DFT results

KHCl$_2$ [#140] / DFT-LDA / formation energy -1.49 eV per atom
KSc2NbO6 [C2/m] / HSE06 hybrid DFT (remark: doubtful: it includes the strain energy of another functional's geometry) / formation energy -3.07 eV per atom
ScYAl2N4 [P2/m] / DFT (PBEsol) / formation energy -1.51 eV per atom
Ti$_4$PdPt$_3$Ge$_4$ [#215] / OFR2 / formation energy -0.86 eV per atom
Cu$_2$SnSb [#160] / MS1 (remark: doubtful: it includes the strain energy of another functional's geometry) / formation energy 0.09 eV per atom
InGaTe$_3$ [#11] / DFT-LDA / formation energy -0.21 eV per atom
MgTiN2 [Pmmn] / r2SCAN meta-GGA / formation energy -1.27 eV per atom
TiV [P21/m] / HSE06 hybrid DFT (remark: doubtful: it includes the strain energy of another functional's geometry) / formation energy 0.11 eV per atom
A15 Mo$_3$Sn [#223] / HSE06 hybrid DFT (remark: doubtful: it includes the strain energy of another functional's geometry) / formation energy 0.05 eV per atom
BaIr [#194] / PET-OMAD-S (machine-learned potential) / formation energy -0.11 eV per atom
AgAlSnS$_4$ [#82] / SevenNet-l3i5 (machine-learned potential) / formation energy -0.59 eV per atom
TlCdRhF$_6$ [#149] / DFT-LDA (remark: doubtful: it includes the strain energy of another functional's geometry) / formation energy -1.89 eV per atom
Al$_5$N$_2$P$_2$Sb [#160] / r2SCAN meta-GGA / formation energy -0.51 eV per atom
BaCa3ZnAg [Imm2] / MS-B86bl (remark: doubtful: it includes the strain energy of another functional's geometry) / formation energy -0.13 eV per atom
Al$_3$As$_2$Sb [#156] / DFT (PBEsol) / formation energy -0.29 eV per atom
Zr$_2$TaNb$_5$O$_{12}$ [#1] / r2SCAN+D3(BJ)-ATM (remark: doubtful: it includes the strain energy of another functional's geometry) / formation energy -2.88 eV per atom
Al$_5$B$_2$P$_2$As$_5$ [#160] / r2SCAN meta-GGA / formation energy -0.33 eV per atom
dizirconium silicide (Zr$_2$Si) [#194] / HSE06 hybrid DFT (remark: doubtful: it includes the strain energy of another functional's geometry) / formation energy -0.66 eV per atom; vs measured: Zr2Si (I4/mcm): formation enthalpy = -210 kJ/mol (298 K)
HfZrNbTe$_6$ [#156] / r2SCAN+rVV10 / formation energy -0.83 eV per atom
Cs$_5$AuCl$_4$ [#139] / PET-OMat-S (machine-learned potential) / formation energy -1.76 eV per atom
Pb5Au2O8 [I4/mmm] / MACE-MPA-0 (machine-learned potential) / formation energy -0.86 eV per atom
K$_2$Li$_2$TiSe$_4$ [#12] / HSE06 hybrid DFT / formation energy -1.32 eV per atom
GaAl2PAs2 [Imm2] / r2SCAN meta-GGA / formation energy -0.60 eV per atom
MgSrCu$_2$ [#194] / SG4 / formation energy -0.01 eV per atom
CdIn$_2$SiAs$_2$P$_2$ [#42] / r2SCAN meta-GGA / formation energy -0.31 eV per atom
In$_3$Ga$_2$P$_2$Sb$_3$ [#160] / r2SCAN meta-GGA / formation energy -0.21 eV per atom
MgYPt2 [Fm-3m] / DFT (PBEsol) / formation energy -0.96 eV per atom
Sc$_2$PC [#166] / SCAN / formation energy -0.98 eV per atom
RbKScF$_5$ [#47] / PET-MAD-S 1.6 (machine-learned potential) / formation energy -3.67 eV per atom
Sr$_2$SnSe$_3$ [#164] / MS0 / formation energy -1.57 eV per atom
In$_4$BSb$_5$ [#44] / r2SCAN meta-GGA / formation energy -0.02 eV per atom
IrAl$_3$ [#13] / r2SCAN meta-GGA / formation energy -0.53 eV per atom